Calculated properties

We ran HSE06 hybrid DFT on Pd6NiBi (P4/mmm, #123) (-2% strain applied along the [001] axis) and found that its calculated electronic band gap is 0.00 eV.
We ran HSE06+D3 on HfZrSeO5 (Pm) (-1% uniaxial strain along [010]) and found that its calculated electronic band gap is 1.85 eV.
When Hf3VC3N (R3m, #160) is calculated with r2SCAN meta-GGA, the calculated electronic band gap is 0.00 eV.
When Ta3Pt3Cu4 (P3m1) is calculated with r2SCAN meta-GGA, the calculated electronic band gap is 0.00 eV.
We ran HSE06 hybrid DFT on TaNbGe (P-62m, #189) and found that its calculated electronic band gap is 0.00 eV.
We ran SCAN on Ba3Bi2O7 (I4/mmm) (+3% biaxial strain in the (001) plane) and found that its calculated electronic band gap is 0.00 eV.
When Sc2Ti6N (Fm-3m) (-3% uniaxial strain along [001]) is calculated with GGA-PBEsol, the calculated electronic band gap is 0.00 eV.
When Sc5As4Te (Immm, #71) is calculated with r2SCAN meta-GGA, the calculated electronic band gap is 0.00 eV.
When PdCu2Al3 (P4/mmm, #123) ((001) biaxial strain, ε = -1.6%) is calculated with HSE06 hybrid DFT, the calculated electronic band gap is 0.00 eV.
We ran HSE06 hybrid DFT on In2S (Fmm2, #42) and found that its calculated electronic band gap is 0.00 eV.
We ran evGW0@r2SCAN on Na2GeI4 (I4/mmm) and found that its calculated electronic band gap is 1.45 eV.
When Sn5Cd2Se3Te4 (Imm2, #44) is calculated with r2SCAN meta-GGA, the calculated electronic band gap is 0.00 eV.
When BaGe3Te4 (Pm, #6) is calculated with GGA-PBEsol, the calculated electronic band gap is 0.51 eV.
We ran HSE06 hybrid DFT on K2NaLaF6 (I4/m, #87) ((001) biaxial strain, ε = -0.75%) and found that its calculated electronic band gap is 8.22 eV.
We ran r2SCAN+SOC on Pr2S2Te (I4/mmm) and found that its calculated electronic band gap is 0.00 eV.
We ran HSE06 hybrid DFT on Mg2TiO4 (P-3m1, #164) (in the unit cell of Mg2SiO4) and found that its calculated electronic band gap is 6.16 eV.
We ran evGW0@r2SCAN on MoF6 (Pnma) (+1.5% uniaxial strain along [001], other dimensions held) and found that its calculated electronic band gap is 8.23 eV.
We ran r2SCAN meta-GGA on Cu2CoSe3 (Pmmn, #59) and found that its calculated electronic band gap is 0.00 eV.
We ran HSE06 hybrid DFT on Ti2ZnGa (P4/mmm, #123) ((001) biaxial strain, ε = +1.2%) and found that its calculated electronic band gap is 0.00 eV.
We ran TM on Pb7SnS6Se2 (P2/m, #10) ((100) biaxial strain, ε = -1.5%) and found that its calculated electronic band gap is 0.00 eV.
When Ba3Cr2O8 (R-3m, #166) (biaxially strained by +2.25% in the (10-10) plane, cell otherwise fixed) is calculated with GGA-PBEsol, the calculated electronic band gap is 0.00 eV.
We ran GGA-PBEsol on TiMnFe2Ir2Al2 (P-4m2) (P-4m2 order with 100% unlike pairs) and found that its calculated electronic band gap is 0.00 eV.
We ran M06-SX on C6H8N2O4 (P21/c, #14) and found that its calculated electronic band gap is 4.74 eV.
We ran DFT-LDA on Mn2Au3Al (P4mm, #99) and found that its calculated electronic band gap is 0.00 eV.
We ran GGA-PBEsol on CrVCo4Al2 (R-3m) and found that its calculated electronic band gap is 0.00 eV.
We ran GGA-PBEsol on Hf3Fe4Sn (R-3m, #166) (remark: doubtful: the gap is so narrow that the bands may be crossed or inverted) and found that its calculated electronic band gap is 0.09 eV.
We ran HSE12s on YNbSe4 (I41/a, #88) (under an applied pressure of 4 GPa) and found that its calculated electronic band gap is 1.02 eV.
When Ni2CoAl3 (P3m1, #156) is calculated with HSE06 hybrid DFT, the calculated electronic band gap is 0.00 eV.
When Cd2SeTe (P4/nmm) (+1.5% uniaxial strain along [100]) is calculated with GGA-PBEsol, the calculated electronic band gap is 0.00 eV.
We ran HSE03 on Mo2Co5Rh (Amm2) (+2% biaxial strain in the (010) plane) and found that its calculated electronic band gap is 0.00 eV.
When MnAl (P4/mmm) (-0.75% uniaxial strain along [001]) is calculated with r2SCAN meta-GGA, the calculated electronic band gap is 0.00 eV.
When Cs2BaTe2 (Ibam, #72) is calculated with rMS-RPBEl, the calculated electronic band gap is 2.65 eV.